Computed values

Task: estimate the r2SCAN result for BiCo2O6 (space group P-31m).
Answer: heat of formation -1.10 eV atom⁻¹

Q: What does r2SCAN give for NiPtSn₄ (space group P4/mmm)?
A: The bulk elastic modulus is 99 GPa.

Task: estimate the r2SCAN+U result for the (011̄) Ca₆Co₃RhO₁₂ surface (space group R3̄).
Answer: ΔE_ads(CO) at a metal/metalloid cation site -0.37 eV

Q: What does r2SCAN+rVV10 give for the (111) PtSe surface (space group P4₂/m)?
A: The surface energy σ is 1.20 J m⁻².